GGA-PBE predicts that rubidium-intercalated graphite (RbC8) has a V/N of 14 Å^3/atom.
r²SCAN predicts that ordered W0.5Mo0.5N (Pmma) (remark: doubtful: the cells may differ in a second way, such as a distortion that only some of them made, so their differences needn't come from the stated change) has an average DOS within approximately ±0.4 eV of the Fermi level of 0.435 states/eV per atom and an energy relative to the Cm ordering of 23.55 meV/atom.
GGA-PBEsol predicts that wurtzite aluminium antimonide (P6_3mc) (+1.5% shear strain between [11-20] and [0001]) has a mean NN distance of 2.660 angstrom, a minimum distance from Sb to its nearest neighbors of 2.660 angstrom and a d_max from Sb to its first coordination shell of 2.673 angstrom.
GGA-PBEsol predicts that ordered Sn0.2Si0.8C (R3m) (remark: doubtful: it includes the strain energy of another functional's geometry) has a formation enthalpy of 0.1 eV/atom.
GGA-PBE gives Ta2Ru3Co3 (Pmmm) an a of 3.763 angstrom, a b lattice parameter of 3.796 angstrom, a c-axis lattice parameter of 7.542 angstrom, a ρ_calc of 12.98 g/cm^3, a mean NN distance of 2.640 angstrom and a minimum distance from Co to its nearest neighbors of 2.626 angstrom.
DFT-LDA predicts that Ge2As2Te5 (P-3m1) (-3% biaxial strain in the (0001) plane) (remark: doubtful: the gap is so narrow that the bands may be crossed or inverted) has a calculated minimum direct band gap of 0.485 eV.
GFN1-xTB (tight binding) gives ordered Si0.5Ge0.5 (C2/c) a V/N of 21 Å^3/atom.
PET-OMat-S (machine-learned potential) gives WTeMoO9 (P3m1) a V/N of 14 Å^3/atom.
GGA-PBE gives CdS (P63/mmc) (+3% biaxial strain in the (11-20) plane) an a of 3.939 angstrom, a c-axis lattice parameter of 6.667 angstrom, a ρ_calc of 5.526 g/cm^3, a mean NN distance of 2.755 angstrom, a minimum distance from Cd to its nearest neighbors of 2.755 angstrom and a d_max from Cd to its first coordination shell of 2.867 angstrom. Experiment gives unstrained CdS (wurtzite, P63mc) a density of 4.84 g/cm³.
PET-MAD-S 1.6+D3(BJ) (machine-learned potential) predicts that Ga4TeSe2S (P3m1) (remark: without LO-TO splitting) has an ω_max(Γ) of 324 cm^-1.
GGA-PBE gives a 2D sheet of manganese gallium sulfide (+2.25% biaxial strain in its plane) (remark: doubtful) a work function of 5.7 eV.
revPBE predicts that Co2CS (Pmn2_1) has an average DOS within approximately ±0.2 eV of the Fermi level of 0.759 states/eV per atom.
GGA-PBE predicts that Ti5C2N3 (C2/m) has a calculated VBM–CBM gap of 0.0 eV.
EAM (force field) gives CoCu (Cmmm) a bulk modulus of 140 GPa.
GGA-PBE predicts that magnesium silicon nitride (R3m) (+1.5% biaxial strain in the (0001) plane) (remark: doubtful) has a relative permittivity ε_r (electronic contribution, averaged over directions) of 4.909.
WC predicts that sodium indium double tungstate (P2) has a calculated VBM–CBM gap of 3.0 eV.
r²SCAN gives Ni2V2Ta2O9 (P-3c1) a magnetic moment per atom of 0.0 μB per atom.
LDA (VWN) predicts that AsSbSe2Te (R3m) has a calculated VBM–CBM gap of 0.3 eV.
DFT-LDA gives gallium mononitride (P-6m2) (remark: doubtful: it relaxed to a cell whose proportions differ from the given one's by over 8%) an elastic stiffness c13 of 41.05 GPa, an elastic stiffness c33 of 45.33 GPa, an elastic stiffness c44 of 24.14 GPa and a ν_VRH of 0.328. Experiment gives GaN (wurtzite, P63mc) a Poisson's ratio of 0.23.
GGA-PBE gives vanadium(IV) oxide (I4/mmm) (no spin) an average DOS within approximately ±0.4 eV of the Fermi level of 0.685 states/eV per atom.
r²SCAN gives ZrMoN2 (P4/mmm) an average DOS within approximately ±0.2 eV of the Fermi level of 0.628 states/eV per atom and a mean magnitude of the group velocity on the Fermi surface of 4.877 10⁵ m/s.
GGA-PBEsol gives Hf2SnSiO8 (P-1) (-1% biaxial strain in the (010) plane) a calculated minimum direct band gap of 3.025 eV.
MACE-MPA-0 (machine-learned potential) gives ordered Hf0.25Zr0.75O2 (C222) (+1.5% biaxial strain in the (100) plane) a V/N of 15 Å^3/atom.
GGA-PBE predicts that trisilicon tetranitride (Fd-3m) (on the lattice of Ge3N4) has a mean NN distance of 1.952 angstrom and a d_avg (Si site to first-shell neighbours) of 1.987 angstrom.